First-principles data

| crystal | symmetry | case | functional | result |
|---|---|---|---|---|
| GaTeS (S content 25%) | P6₃/mmc | statistically disordered mixed crystal | HSE06 | calculated energy gap including spin-orbit interaction 1.26 eV; calculated lowest direct bandgap 1.62 eV; calculated bandgap bowing coefficient b -0.40 eV |
| Ba₃FeIr₂O₉ | P6₃/mmc | - | r2SCAN | calculated energy gap including spin-orbit interaction 0.00 eV |
| YCmCl₆ | C2 | - | r²SCAN+rVV10 | calculated energy gap including spin-orbit interaction 3.50 eV |
| MgTi0.625Ge0.375O3 | R-3 | random alloy | HSE06 | calculated energy gap including spin-orbit interaction 5.23 eV |